Relaxed structures from a DFT study of these cases:
- Au on Si's site with added H near the interface of SiO2 on Si(001)
- Au on Si's site near the interface of SiO2 on Si(001)

They can include metastable forms and reference structures, such as a clean host or a free molecule. Learned potentials proposed many of the starting structures, and made any amorphous part.

A periodic cell (AuH7O86Si165), relaxed in r2SCAN:
259
Lattice="12.1738 0 0 0 12.1738 0 -0.3008 0.1299 29.8115" pbc="T T T"
O 5.981 6.08 0.097
Si 9.369 11.256 0.105
O 3.819 1.398 0.201
Si 2.471 8.959 0.401
Si 2.269 0.933 0.529
O 10.427 10.095 0.47
Si 4.493 5.562 0.636
Si 11.739 7.684 0.626
Si 7.124 10.573 0.621
Si 5.296 1.932 0.691
Si 11.918 3.92 0.72
Si 7.469 6.627 0.666
Si 9.57 3.294 0.882
O 9.891 0.312 1.002
Si 2.329 10.992 1.672
Si 3.528 7.35 1.822
Si 6.121 0.088 1.912
Si 1.127 2.445 1.935
Si 7.212 8.598 1.926
Si 10.916 9.438 1.915
Si 8.425 4.976 2.026
Si 12.114 5.876 1.976
Si 4.832 3.746 2.065
Si 9.672 1.404 2.206
Si 4.18 11.57 3.134
Si 5.335 8.02 3.237
Si 0.522 10.424 3.155
Si 2.927 3.152 3.305
Si 1.774 6.649 3.255
Si 9.048 9.103 3.323
Si 7.813 0.699 3.419
Si 11.594 1.791 3.432
Si 6.656 4.295 3.401
Si 10.258 5.564 3.378
Si 3.554 1.231 4.547
Si 1.132 8.558 4.537
Si 6.003 6.187 4.636
Si 4.756 9.817 4.619
Si 10.891 3.684 4.677
Si 2.374 4.926 4.717
Si 8.446 10.974 4.658
Si -0.044 12.118 4.708
Si 7.219 2.492 4.775
Si 9.661 7.353 4.752
Si 1.785 0.618 5.997
Si 5.343 1.847 6.001
Si 0.527 4.314 6.037
Si 4.212 5.535 6.033
Si 11.528 7.983 6.014
Si 2.937 9.166 5.966
Si 6.596 10.387 5.999
Si 10.264 11.569 6.034
Si 9.085 3.073 6.061
Si 7.811 6.745 6.053
Si 5.993 0.043 7.367
Si 9.676 1.235 7.396
Si 1.145 2.456 7.351
Si 4.789 3.679 7.371
Si 8.455 4.903 7.39
Si -0.068 6.144 7.382
Si 3.575 7.361 7.369
Si 7.201 8.576 7.392
Si 10.879 9.773 7.406
Si 2.363 10.983 7.365
Si 7.826 0.649 8.735
Si 11.504 1.865 8.739
Si 2.961 3.068 8.717
Si 6.635 4.261 8.727
Si 10.278 5.535 8.747
Si 1.758 6.731 8.735
Si 0.531 10.424 8.738
Si 4.177 11.596 8.728
Si 5.394 7.946 8.761
Si 9.032 9.171 8.752
Si -0.069 0.07 10.127
Si 3.56 1.251 10.095
Si 7.25 2.471 10.123
Si 10.912 3.704 10.103
Si 2.384 4.886 10.079
Si 6.033 6.078 10.086
Si 9.611 7.331 10.108
Si 1.121 8.574 10.051
Si 4.785 9.79 10.09
Si 8.429 11.008 10.106
Si 5.399 1.841 11.444
Si 4.228 5.436 11.44
Si 11.454 7.988 11.402
Si 2.945 9.146 11.401
Si 1.752 0.665 11.51
Si 9.088 3.124 11.48
Si 0.594 4.288 11.474
Si 7.817 6.686 11.515
Si 6.596 10.389 11.466
Si 10.252 11.651 11.459
Si -0.032 6.177 12.696
Si 3.513 7.262 12.666
Si 9.693 1.32 12.842
Si 7.117 8.527 12.805
Si 10.798 9.791 12.769
Si 2.295 10.932 12.787
Si 5.983 12.216 12.829
Si 1.197 2.503 12.932
Si 4.844 3.633 12.857
Si 8.506 4.897 12.936
Au 1.635 7.086 14.118
Si 8.947 9.2 14.116
Si 0.43 10.377 14.137
Si 4.129 11.499 14.126
Si 7.819 0.758 14.153
Si 10.446 5.606 14.223
Si 5.255 7.906 14.168
Si 11.499 1.939 14.261
Si 3.108 2.962 14.318
Si 6.623 4.222 14.289
H 2.591 5.939 15.306
Si 8.332 11.069 15.419
Si 5.974 6.135 15.503
Si 9.735 7.469 15.477
Si -0.142 12.18 15.483
Si 3.594 1.034 15.625
Si 4.714 9.73 15.557
Si 10.977 3.779 15.655
Si 0.855 8.663 15.684
Si 7.173 2.389 15.763
Si 2.777 4.587 15.976
Si 7.946 6.607 16.645
Si 6.406 10.903 16.765
Si 10.184 11.498 16.772
Si 1.77 0.086 16.852
Si 8.924 3.579 16.893
Si 2.764 9.34 16.854
Si 5.534 1.036 17.003
Si 0.716 4.325 17.04
Si 11.142 8.602 17.037
O 8.313 5.085 17.128
Si 4.565 5.44 17.252
O 2.359 10.831 17.414
O 10.529 10.048 17.472
O 0.445 5.823 17.627
H 9.889 0.308 17.848
O 7.794 7.61 17.925
H 5.32 4.427 18.043
O 3.051 8.331 18.134
O 1.258 0.791 18.228
O 6.893 10.166 18.164
O 9.256 3.12 18.432
O 0.922 3.37 18.354
O 11.301 7.868 18.484
Si 4.168 7.288 18.703
Si 7.019 8.693 18.831
Si 11.734 6.367 18.867
O 10.416 5.456 19.001
O 5.512 8.142 19.027
Si 1.565 2.096 19.113
Si 4.595 1.36 19.206
O 3.185 2.218 19.244
Si 9.698 4.149 19.614
O 4.313 12.039 19.813
O 5.615 2.15 20.192
O 0.451 6.346 20.195
O 3.712 6.736 20.186
O 7.845 8.831 20.21
O 8.42 4.653 20.442
O 0.806 1.932 20.534
O 10.774 3.403 20.526
H 2.132 11.003 20.603
O 6.075 5.737 20.809
O 8 1.481 21.067
O 8.715 11.158 21.136
Si 3.461 11.398 21.062
O 10.591 0.869 21.167
Si 11.542 2.187 21.23
H 2.43 7.963 21.155
Si 4.715 6.366 21.427
Si 6.552 2.041 21.507
Si 7.281 4.937 21.528
Si 8.13 9.708 21.54
Si 9.101 0.453 21.659
Si 0.555 6.94 21.69
O 4.218 10.11 21.687
O 1.733 8.035 21.817
O 6.735 3.529 22.119
O 11.33 7.642 22.071
O 3.345 0.361 22.213
O 5.079 7.711 22.232
O 6.733 9.831 22.332
O 4.017 5.25 22.356
O 9.208 9.04 22.518
O 5.865 1.082 22.63
Si 5.244 9.274 22.603
O 0.784 5.661 22.656
O 11.772 2.649 22.762
O 7.785 5.854 22.766
Si 4.342 1.141 23.212
O 3.906 2.691 23.183
O 9.973 4.583 23.217
Si 10.4 8.242 23.232
O 9.005 0.561 23.274
Si 3.881 4.233 23.608
Si 10.994 3.521 23.882
Si 8.956 5.664 23.867
O 9.74 7.051 24.119
Si 1.077 5.304 24.195
O 11.296 9.16 24.228
O 4.984 9.448 24.201
O 2.457 4.497 24.314
O 11.283 0.248 24.462
Si 9.834 0.948 24.597
O 4.253 0.453 24.682
O 5.047 4.51 24.705
O 10.082 2.534 24.777
O -0.095 4.332 24.765
O 1.142 6.673 25.035
O 1.694 12.007 24.954
O 4.812 7.058 25.131
O 8.377 5.123 25.266
Si 5.438 8.514 25.451
O 7.065 8.496 25.598
Si 0.217 12.173 25.599
Si 11.182 9.393 25.837
Si 3.086 12.283 25.753
O 9.047 0.447 25.892
Si 4.947 5.631 25.871
O 9.588 9.444 26.093
O -0.241 10.766 26.3
Si 1.117 7.386 26.483
O 2.263 8.529 26.503
O 0.313 1.336 26.554
O 11.864 8.149 26.641
Si 8.074 9.269 26.614
O 2.911 1.405 26.721
Si 7.747 5.079 26.745
O 3.308 11.012 26.723
O 3.672 5.278 26.776
O 6.28 5.756 26.766
O 7.446 10.751 26.817
O 4.822 8.981 26.88
O 7.454 3.554 27.174
Si 8.267 12.096 27.182
Si 3.327 9.488 27.252
Si 1.558 1.94 27.447
O 1.752 3.56 27.61
O 1.376 6.219 27.598
O 7.26 1.035 27.76
Si 2.472 5.019 27.816
O 8.738 5.871 27.759
O 8.176 8.471 28.014
Si 7.283 2.52 28.396
O 9.323 11.732 28.351
Si 8.745 7.154 28.786
O 3.027 9.393 28.842
O 1.273 1.218 28.872
H -0.158 4.293 29.123
O 5.892 2.627 29.235
H 6.037 10.484 29.189
O 8.563 2.801 29.337
O 3.155 5.162 29.281
O 10.275 7.425 29.316
O 0.676 8.465 29.808

A periodic cell (AuH7O86Si165, charge +1, net moment 1 μB), relaxed in r2SCAN:
259
Lattice="12.1738 0 0 0 12.1738 0 -0.3008 0.1299 29.8115" pbc="T T T"
O 0.969 8.341 0.001
O 5.972 6.085 0.1
Si 9.362 11.262 0.105
O 3.808 1.404 0.208
Si 2.463 8.964 0.399
Si 2.257 0.94 0.528
O 10.415 10.095 0.47
Si 4.484 5.566 0.634
Si 11.731 7.689 0.626
Si 7.116 10.58 0.618
Si 5.287 1.938 0.687
Si 11.906 3.925 0.719
Si 7.461 6.631 0.663
Si 9.559 3.296 0.881
O 9.886 0.309 1.017
Si 2.319 10.999 1.671
Si 3.519 7.355 1.82
Si 6.112 0.094 1.911
Si 1.114 2.451 1.937
Si 7.203 8.604 1.923
Si 10.906 9.444 1.915
Si 8.414 4.979 2.026
Si 12.104 5.881 1.978
Si 4.822 3.751 2.065
Si 9.662 1.409 2.209
Si 4.17 11.579 3.131
Si 5.326 8.027 3.232
Si 0.512 10.434 3.153
Si 2.916 3.159 3.303
Si 1.765 6.657 3.253
Si 9.037 9.11 3.322
Si 7.8 0.705 3.421
Si 11.582 1.801 3.438
Si 6.644 4.3 3.401
Si 10.246 5.571 3.378
Si 3.543 1.239 4.547
Si 1.122 8.567 4.533
Si 5.992 6.195 4.631
Si 4.745 9.824 4.614
Si 10.876 3.694 4.683
Si 2.363 4.933 4.715
Si 8.436 10.981 4.659
Si 12.121 12.127 4.709
Si 7.204 2.497 4.778
Si 9.65 7.361 4.751
Si 1.776 0.628 5.999
Si 5.328 1.853 6.006
Si 0.518 4.323 6.036
Si 4.202 5.545 6.028
Si 7.798 6.753 6.05
Si 11.518 7.993 6.01
Si 2.927 9.176 5.961
Si 6.582 10.393 5.996
Si 10.255 11.579 6.034
Si 9.066 3.083 6.066
Si 5.98 0.045 7.368
Si 9.665 1.246 7.396
Si 1.138 2.469 7.353
Si 4.776 3.692 7.37
Si 8.432 4.916 7.395
Si 12.096 6.154 7.377
Si 3.564 7.37 7.363
Si 7.189 8.583 7.387
Si 10.871 9.781 7.405
Si 2.354 10.99 7.364
Si 7.814 0.656 8.73
Si 11.496 1.875 8.736
Si 2.954 3.084 8.721
Si 6.609 4.275 8.739
Si 10.268 5.542 8.739
Si 1.75 6.743 8.731
Si 9.018 9.18 8.745
Si 0.523 10.432 8.738
Si 4.163 11.6 8.734
Si 5.38 7.953 8.76
Si -0.077 0.08 10.122
Si 3.557 1.265 10.092
Si 7.238 2.477 10.116
Si 10.898 3.715 10.099
Si 2.372 4.907 10.085
Si 6.006 6.099 10.104
Si 9.593 7.336 10.092
Si 1.113 8.579 10.05
Si 4.781 9.79 10.098
Si 8.418 11.015 10.099
Si 5.396 1.851 11.443
Si 11.43 8.004 11.385
Si 2.925 9.16 11.415
Si 10.24 11.663 11.448
Si 1.747 0.69 11.496
Si 9.076 3.124 11.471
Si 0.583 4.3 11.472
Si 4.189 5.458 11.481
Si 7.81 6.691 11.513
Si 6.59 10.399 11.47
Si -0.095 6.192 12.682
Si 3.553 7.331 12.728
Si 5.989 0.057 12.832
Si 9.685 1.323 12.834
Si 7.138 8.539 12.798
Si 10.786 9.802 12.752
Si 2.312 10.969 12.775
Si 1.196 2.519 12.926
Si 4.844 3.64 12.861
Si 8.482 4.889 12.922
Si 8.955 9.208 14.121
Si 0.451 10.359 14.087
Si 4.138 11.522 14.129
Si 7.827 0.76 14.162
Si 11.504 1.923 14.239
Si 10.412 5.575 14.218
Au 1.663 6.76 14.164
Si 5.308 7.928 14.2
Si 3.105 2.975 14.314
Si 6.623 4.223 14.297
Si 8.35 11.075 15.433
H 2.725 6.078 15.507
Si 5.986 6.129 15.522
Si 9.719 7.446 15.453
Si -0.119 12.166 15.463
Si 3.6 1.043 15.65
Si 10.977 3.755 15.647
Si 0.936 8.607 15.56
Si 4.757 9.761 15.557
Si 7.179 2.391 15.771
Si 2.795 4.6 15.988
Si 7.954 6.605 16.667
Si 2.813 9.287 16.808
Si 6.432 10.923 16.79
Si 10.231 11.47 16.757
Si 8.932 3.573 16.904
Si 1.776 12.225 16.85
Si 5.546 1.048 17.022
Si 0.717 4.293 17.027
Si 11.197 8.531 16.956
O 8.328 5.083 17.134
Si 4.599 5.405 17.28
O 2.295 10.745 17.346
O 10.643 10.002 17.369
O 0.471 5.781 17.636
H 9.963 0.231 17.881
O 7.815 7.618 17.935
H 5.365 4.375 18.036
O 3.066 8.27 18.079
O 6.91 10.169 18.178
O 1.288 0.717 18.251
O 0.92 3.293 18.297
O 9.273 3.117 18.437
O 11.362 7.846 18.42
Si 4.188 7.263 18.709
Si 7.03 8.694 18.845
Si 11.757 6.351 18.867
O 10.424 5.462 18.995
O 5.519 8.142 19.004
Si 1.568 2.051 19.108
Si 4.596 1.356 19.223
O 3.184 2.208 19.233
Si 9.711 4.153 19.621
O 4.308 12.028 19.803
O 5.608 2.15 20.207
O 0.462 6.353 20.198
O 3.723 6.738 20.192
O 7.843 8.826 20.226
O 8.428 4.655 20.438
O 0.805 1.919 20.525
O 10.798 3.413 20.52
H 2.135 10.999 20.609
O 6.082 5.737 20.806
O 7.996 1.477 21.062
O 8.718 11.156 21.135
Si 3.464 11.393 21.068
O 10.586 0.875 21.158
Si 11.545 2.185 21.231
H 2.446 7.964 21.174
Si 4.726 6.365 21.438
Si 6.555 2.042 21.519
Si 7.29 4.939 21.53
Si 8.132 9.71 21.555
Si 9.1 0.453 21.659
Si 0.56 6.948 21.697
O 4.224 10.105 21.685
O 1.735 8.046 21.819
O 6.745 3.531 22.12
O 11.333 7.651 22.067
O 3.357 0.365 22.207
O 5.09 7.712 22.234
O 6.734 9.838 22.342
O 4.023 5.248 22.359
O 9.211 9.04 22.529
O 5.87 1.086 22.643
Si 5.247 9.276 22.612
O 0.788 5.666 22.656
O 11.777 2.646 22.761
O 7.793 5.859 22.763
Si 4.344 1.143 23.219
O 3.906 2.692 23.183
O 9.974 4.579 23.213
Si 10.407 8.243 23.237
O 9.004 0.563 23.272
Si 3.882 4.234 23.614
Si 10.996 3.518 23.882
Si 8.963 5.663 23.868
O 9.752 7.046 24.119
Si 1.077 5.307 24.198
O 11.302 9.16 24.233
O 4.979 9.448 24.206
O 2.458 4.501 24.315
O 11.278 0.243 24.463
Si 9.831 0.947 24.599
O 4.248 0.453 24.686
O 5.048 4.51 24.709
O 10.084 2.533 24.775
O -0.094 4.331 24.763
O 1.138 6.675 25.038
O 1.691 12.008 24.957
O 4.808 7.059 25.134
O 8.378 5.125 25.265
Si 5.434 8.515 25.457
O 7.062 8.499 25.599
Si 0.213 12.172 25.602
Si 3.081 0.111 25.757
Si 11.181 9.394 25.842
O 9.038 0.451 25.892
Si 4.946 5.633 25.875
O 9.585 9.445 26.092
O -0.244 10.768 26.307
Si 1.113 7.388 26.485
O 2.26 8.531 26.506
O 0.307 1.338 26.553
O 11.861 8.151 26.647
Si 8.071 9.272 26.614
O 2.905 1.407 26.725
Si 7.746 5.081 26.743
O 3.305 11.015 26.727
O 3.671 5.277 26.781
O 6.28 5.759 26.768
O 7.443 10.753 26.822
O 4.819 8.982 26.885
O 7.453 3.555 27.174
Si 8.26 12.101 27.182
Si 3.323 9.49 27.253
Si 1.551 1.944 27.445
O 1.745 3.563 27.611
O 1.373 6.222 27.601
O 7.249 1.037 27.761
Si 2.467 5.021 27.815
O 8.736 5.872 27.761
O 8.173 8.474 28.015
Si 7.274 2.523 28.393
O 9.317 11.745 28.355
Si 8.74 7.156 28.782
O 3.021 9.397 28.845
O 1.262 1.225 28.874
H -0.165 4.299 29.124
O 5.883 2.632 29.235
H 6.025 10.491 29.189
O 8.551 2.8 29.342
O 3.147 5.163 29.284
O 10.268 7.426 29.32

A periodic cell (AuH7O86Si165, charge +1, net moment 1 μB), relaxed in r2SCAN:
259
Lattice="12.1738 0 0 0 12.1738 0 -0.3008 0.1299 29.8115" pbc="T T T"
O 0.983 8.321 0.002
O 5.985 6.064 0.103
Si 9.375 11.242 0.102
O 3.825 1.382 0.212
Si 2.478 8.944 0.399
Si 2.273 0.919 0.53
O 10.429 10.077 0.471
Si 4.497 5.546 0.635
Si 11.743 7.669 0.625
Si 7.129 10.559 0.618
Si 5.303 1.916 0.692
Si 11.921 3.903 0.723
Si 7.475 6.611 0.665
Si 9.573 3.276 0.883
O 9.896 0.29 1.014
Si 2.335 10.977 1.674
Si 3.533 7.335 1.823
Si 6.127 0.071 1.915
Si 1.129 2.429 1.941
Si 7.216 8.583 1.926
Si 10.919 9.424 1.915
Si 8.427 4.957 2.029
Si 12.117 5.861 1.979
Si 4.835 3.73 2.068
Si 9.675 1.387 2.21
Si 4.186 11.554 3.136
Si 5.34 8.004 3.237
Si 0.526 10.41 3.154
Si 2.931 3.135 3.308
Si 1.778 6.633 3.255
Si 9.051 9.087 3.324
Si 7.816 0.682 3.424
Si 11.596 1.776 3.439
Si 6.657 4.276 3.406
Si 10.26 5.548 3.379
Si 1.136 8.544 4.536
Si 3.559 1.214 4.553
Si 6.005 6.171 4.637
Si 4.761 9.8 4.621
Si 10.891 3.67 4.682
Si 2.376 4.909 4.719
Si 8.452 10.957 4.663
Si -0.038 12.101 4.712
Si 7.218 2.471 4.783
Si 9.662 7.337 4.752
Si 1.79 0.602 6.003
Si 5.342 1.826 6.013
Si 0.53 4.298 6.039
Si 4.215 5.518 6.034
Si 11.531 7.967 6.011
Si 2.94 9.15 5.965
Si 6.6 10.37 6.003
Si 10.27 11.554 6.038
Si 9.083 3.06 6.067
Si 7.812 6.73 6.054
Si 9.68 1.222 7.398
Si 1.15 2.442 7.356
Si 4.789 3.664 7.377
Si 8.447 4.89 7.396
Si -0.066 6.129 7.38
Si 3.577 7.344 7.37
Si 7.206 8.558 7.396
Si 10.885 9.753 7.409
Si 2.367 10.963 7.37
Si 5.993 12.192 7.381
Si 7.83 0.639 8.736
Si 11.507 1.851 8.742
Si 2.964 3.054 8.725
Si 6.627 4.252 8.741
Si 10.281 5.518 8.743
Si 1.761 6.714 8.736
Si 0.535 10.404 8.742
Si 4.172 11.569 8.746
Si 5.396 7.93 8.762
Si 9.039 9.155 8.757
Si -0.069 0.05 10.124
Si 3.562 1.234 10.1
Si 7.25 2.458 10.125
Si 10.909 3.692 10.103
Si 2.383 4.875 10.086
Si 6.026 6.076 10.1
Si 9.615 7.305 10.107
Si 1.125 8.549 10.06
Si 4.787 9.755 10.113
Si 8.431 10.995 10.101
Si 5.399 1.835 11.446
Si 11.461 7.962 11.409
Si 2.931 9.122 11.434
Si 1.746 0.652 11.504
Si 9.089 3.114 11.482
Si 0.592 4.272 11.477
Si 4.216 5.434 11.463
Si 7.823 6.675 11.519
Si 6.602 10.386 11.467
Si 10.249 11.641 11.455
Si -0.026 6.151 12.715
Si 3.564 7.263 12.746
Si 9.689 1.306 12.841
Si 7.152 8.533 12.795
Si 10.779 9.764 12.753
Si 2.312 10.929 12.791
Si 5.984 12.213 12.828
Si 1.199 2.481 12.927
Si 4.841 3.624 12.858
Si 8.502 4.886 12.937
Si 8.954 9.196 14.137
Si 0.427 10.338 14.086
Si 4.128 11.533 14.139
Si 7.814 0.76 14.152
Si 10.442 5.581 14.235
Si 5.321 7.938 14.19
Si 11.5 1.905 14.252
Si 3.081 3.015 14.314
Si 6.617 4.225 14.294
Au 1.817 6.709 14.251
Si 8.331 11.078 15.421
Si 5.989 6.149 15.506
H 0.602 7.224 15.537
Si 9.743 7.462 15.494
Si -0.141 12.132 15.479
Si 3.595 1.085 15.635
Si 4.74 9.76 15.559
Si 10.965 3.745 15.661
Si 2.616 4.858 15.689
Si 7.167 2.39 15.765
Si 0.849 8.756 15.782
Si 7.952 6.601 16.668
Si 1.772 0.116 16.831
Si 6.417 10.92 16.785
Si 10.169 11.518 16.783
Si 8.916 3.566 16.901
Si 2.824 9.36 16.885
Si 5.536 1.048 17.015
Si 0.711 4.384 16.98
O 8.306 5.073 17.13
Si 4.398 5.534 17.109
Si 11.086 8.637 17.103
O 2.349 10.848 17.376
O 10.458 10.074 17.525
O 0.376 5.849 17.617
H 9.899 0.37 17.824
H 4.964 4.355 17.833
O 7.83 7.622 17.93
O 1.247 0.831 18.192
O 3.063 8.39 18.186
O 6.892 10.163 18.172
O 1.056 3.428 18.261
O 9.251 3.111 18.436
O 11.268 7.886 18.529
Si 4.162 7.293 18.703
Si 7.032 8.689 18.84
Si 11.693 6.371 18.889
O 10.367 5.473 19.007
O 5.532 8.108 19.001
Si 1.592 2.135 19.074
Si 4.611 1.35 19.224
O 3.206 2.204 19.244
Si 9.677 4.148 19.62
O 4.327 12.023 19.809
O 5.633 2.139 20.2
O 0.434 6.327 20.196
O 3.719 6.717 20.173
O 7.849 8.829 20.218
O 8.396 4.628 20.445
O 0.803 1.99 20.477
O 10.778 3.424 20.513
H 2.142 11 20.597
O 6.069 5.718 20.81
O 10.603 0.879 21.142
O 8.014 1.483 21.074
H 2.428 7.955 21.141
O 8.727 11.157 21.126
Si 3.47 11.389 21.065
Si 11.549 2.203 21.209
Si 4.714 6.355 21.428
Si 6.564 2.03 21.523
Si 7.27 4.923 21.543
Si 8.139 9.711 21.547
Si 9.12 0.451 21.652
Si 0.553 6.931 21.691
O 4.225 10.1 21.685
O 1.724 8.036 21.792
O 6.73 3.516 22.14
O 11.328 7.63 22.072
O 3.355 0.356 22.209
O 5.082 7.705 22.219
O 6.738 9.83 22.332
O 4.01 5.245 22.358
O 9.218 9.043 22.522
O 5.874 1.063 22.635
Si 5.251 9.267 22.604
O 11.782 2.652 22.743
O 0.801 5.656 22.654
O 7.783 5.846 22.77
Si 4.351 1.131 23.216
O 3.918 2.681 23.178
O 9.976 4.578 23.21
Si 10.404 8.235 23.236
O 9.03 0.544 23.266
Si 3.885 4.222 23.61
Si 11.001 3.515 23.871
Si 8.959 5.655 23.868
O 9.738 7.044 24.119
Si 1.086 5.294 24.196
O 11.305 9.146 24.232
O 4.992 9.435 24.201
O 2.461 4.479 24.316
O 11.299 0.237 24.461
Si 9.85 0.935 24.594
O 4.259 0.442 24.684
O 5.053 4.5 24.703
O 10.094 2.523 24.763
O -0.092 4.325 24.757
O 1.153 6.662 25.037
O 1.706 11.992 24.96
O 4.819 7.047 25.13
O 8.384 5.109 25.266
Si 5.446 8.502 25.453
O 7.073 8.485 25.599
Si 0.228 12.159 25.603
Si 11.191 9.38 25.841
Si 3.096 12.272 25.759
O 9.059 0.438 25.889
Si 4.954 5.62 25.87
O 9.597 9.429 26.097
O -0.235 10.755 26.304
Si 1.126 7.375 26.484
O 2.271 8.518 26.506
O 0.321 1.323 26.557
O 11.873 8.137 26.645
Si 8.082 9.257 26.615
O 2.92 1.393 26.727
Si 7.753 5.067 26.744
O 3.32 11.002 26.731
O 3.68 5.266 26.778
O 6.287 5.744 26.766
O 7.457 10.74 26.818
O 4.831 8.968 26.882
O 7.462 3.542 27.178
Si 8.278 12.086 27.177
Si 3.336 9.476 27.253
Si 1.565 1.929 27.447
O 1.757 3.549 27.613
O 1.385 6.208 27.602
O 7.268 1.022 27.758
Si 2.478 5.007 27.814
O 8.744 5.858 27.76
O 8.181 8.46 28.018
Si 7.29 2.505 28.395
O 9.331 11.726 28.353
Si 8.75 7.141 28.782
O 3.036 9.379 28.846
O 1.279 1.21 28.877
H -0.149 4.274 29.127
O 5.9 2.61 29.24
H 6.036 10.47 29.191
O 8.568 2.783 29.342
O 3.16 5.147 29.283
O 10.28 7.409 29.32
